Calculated properties

Within r²SCAN, Mg₃ZnGa₃ in C2/m, no. 12 is found to have a spectral reflectance R(λ) at 450 nm of 75 %, a spectral reflectance R(λ) at 550 nm of 66 %, a spectral reflectance R(λ) at 633 nm of 60 % and a spectral reflectance R(λ) at 650 nm of 59 %.

Y₅InTe₄ in I4/m, no. 87 was studied in r²SCAN+rVV10, where its spectral reflectance R(λ) at 450 nm equals 29 %, its spectral reflectance R(λ) at 550 nm equals 36 %, its spectral reflectance R(λ) at 633 nm equals 38 % and its spectral reflectance R(λ) at 650 nm equals 39 %.

Within r²SCAN, SrPt₃As in P4mm, no. 99 is found to have a spectral reflectance R(λ) at 450 nm of 54 %, a spectral reflectance R(λ) at 550 nm of 58 %, a spectral reflectance R(λ) at 633 nm of 60 % and a spectral reflectance R(λ) at 650 nm of 61 %.

Y₂Ni₃PtAs₄ in P4̄m2, no. 115 was studied in r²SCAN, where its spectral reflectance R(λ) at 450 nm equals 47 %, its spectral reflectance R(λ) at 550 nm equals 51 %, its spectral reflectance R(λ) at 633 nm equals 51 % and its spectral reflectance R(λ) at 650 nm equals 51 %.

Nb₄V₂Si₅ in Ibam, no. 72 was studied in r²SCAN, where its spectral reflectance R(λ) at 450 nm equals 49 %, its spectral reflectance R(λ) at 550 nm equals 49 %, its spectral reflectance R(λ) at 633 nm equals 50 % and its spectral reflectance R(λ) at 650 nm equals 50 %.

Within r²SCAN, MnPtAl in P6₃/mmc, no. 194 is found to have a spectral reflectance R(λ) at 450 nm of 49 %, a spectral reflectance R(λ) at 550 nm of 55 %, a spectral reflectance R(λ) at 633 nm of 56 % and a spectral reflectance R(λ) at 650 nm of 57 %.

Th₇Rh₃ in P6₃mc, no. 186 was studied in r²SCAN, where its spectral reflectance R(λ) at 450 nm equals 60 %, its spectral reflectance R(λ) at 550 nm equals 68 %, its spectral reflectance R(λ) at 633 nm equals 71 % and its spectral reflectance R(λ) at 650 nm equals 72 %.

Ti₂CuGa in P4/mmm, no. 123 was studied in r²SCAN, where its spectral reflectance R(λ) at 450 nm equals 50 %, its spectral reflectance R(λ) at 550 nm equals 47 %, its spectral reflectance R(λ) at 633 nm equals 51 % and its spectral reflectance R(λ) at 650 nm equals 52 %.

Within r²SCAN, Y3Pd7Ga4 in C2/m is found to have a spectral reflectance R(λ) at 450 nm of 51 %, a spectral reflectance R(λ) at 550 nm of 55 %, a spectral reflectance R(λ) at 633 nm of 57 % and a spectral reflectance R(λ) at 650 nm of 58 %.

Within r²SCAN, FeNi₄Rh in P6/mmm, no. 191 is found to have a spectral reflectance R(λ) at 450 nm of 68 %, a spectral reflectance R(λ) at 550 nm of 66 %, a spectral reflectance R(λ) at 633 nm of 67 % and a spectral reflectance R(λ) at 650 nm of 68 %.

Within r²SCAN, Ti₄AgGaC₂ in P6₃/mmc, no. 194 is found to have a spectral reflectance R(λ) at 450 nm of 45 %, a spectral reflectance R(λ) at 550 nm of 45 %, a spectral reflectance R(λ) at 633 nm of 43 % and a spectral reflectance R(λ) at 650 nm of 44 %.

Within r²SCAN, ZrTa5C5 in C2/m is found to have a spectral reflectance R(λ) at 450 nm of 48 %, a spectral reflectance R(λ) at 550 nm of 50 %, a spectral reflectance R(λ) at 633 nm of 49 % and a spectral reflectance R(λ) at 650 nm of 49 %.

Within r²SCAN, LaScIn in P4/nmm is found to have a spectral reflectance R(λ) at 450 nm of 51 %, a spectral reflectance R(λ) at 550 nm of 48 %, a spectral reflectance R(λ) at 633 nm of 55 % and a spectral reflectance R(λ) at 650 nm of 55 %.

SrPt₂P in P6₂22, no. 180 was studied in r²SCAN, where its spectral reflectance R(λ) at 450 nm equals 43 %, its spectral reflectance R(λ) at 550 nm equals 48 %, its spectral reflectance R(λ) at 633 nm equals 50 % and its spectral reflectance R(λ) at 650 nm equals 49 %.

Ba₂TmReO₆ in Fm3̄m, no. 225 was studied in r²SCAN, where its spectral reflectance R(λ) at 450 nm equals 15 %, its spectral reflectance R(λ) at 550 nm equals 13 %, its spectral reflectance R(λ) at 633 nm equals 11 % and its spectral reflectance R(λ) at 650 nm equals 11 %.

CeRhSb in Pnma, no. 62 was studied in r²SCAN, where its spectral reflectance R(λ) at 450 nm equals 43 %, its spectral reflectance R(λ) at 550 nm equals 45 %, its spectral reflectance R(λ) at 633 nm equals 46 % and its spectral reflectance R(λ) at 650 nm equals 46 %.

CsCl-type ErZn was studied in r²SCAN, where its spectral reflectance R(λ) at 450 nm equals 48 %, its spectral reflectance R(λ) at 550 nm equals 52 %, its spectral reflectance R(λ) at 633 nm equals 50 % and its spectral reflectance R(λ) at 650 nm equals 50 %.

Within r²SCAN+rVV10, SrPdBi₂ in P4/nmm, no. 129 is found to have a spectral reflectance R(λ) at 450 nm of 26 %, a spectral reflectance R(λ) at 550 nm of 58 %, a spectral reflectance R(λ) at 633 nm of 67 % and a spectral reflectance R(λ) at 650 nm of 67 %.

NiAs-type nickel monotelluride was studied in r²SCAN, where its spectral reflectance R(λ) at 450 nm equals 42 %, its spectral reflectance R(λ) at 550 nm equals 56 %, its spectral reflectance R(λ) at 633 nm equals 67 % and its spectral reflectance R(λ) at 650 nm equals 68 %.

Mg₆RhAu₅ in Cmmm, no. 65 was studied in r²SCAN, where its spectral reflectance R(λ) at 450 nm equals 75 %, its spectral reflectance R(λ) at 550 nm equals 76 %, its spectral reflectance R(λ) at 633 nm equals 75 % and its spectral reflectance R(λ) at 650 nm equals 76 %.

Within r²SCAN, ScRh₂Al in P4/mmm, no. 123 is found to have a spectral reflectance R(λ) at 450 nm of 47 %, a spectral reflectance R(λ) at 550 nm of 47 %, a spectral reflectance R(λ) at 633 nm of 50 % and a spectral reflectance R(λ) at 650 nm of 51 %.

Within r²SCAN, Mg₁₅Ag in P6̄m2, no. 187 is found to have a spectral reflectance R(λ) at 450 nm of 91 %, a spectral reflectance R(λ) at 550 nm of 91 %, a spectral reflectance R(λ) at 633 nm of 91 % and a spectral reflectance R(λ) at 650 nm of 91 %.

LaTe2 in Pma2 was studied in r²SCAN+rVV10, where its spectral reflectance R(λ) at 450 nm equals 34 %, its spectral reflectance R(λ) at 550 nm equals 31 %, its spectral reflectance R(λ) at 633 nm equals 34 % and its spectral reflectance R(λ) at 650 nm equals 36 %.

YMg4Ni in Pmma was studied in r²SCAN, where its spectral reflectance R(λ) at 450 nm equals 63 %, its spectral reflectance R(λ) at 550 nm equals 67 %, its spectral reflectance R(λ) at 633 nm equals 66 % and its spectral reflectance R(λ) at 650 nm equals 66 %.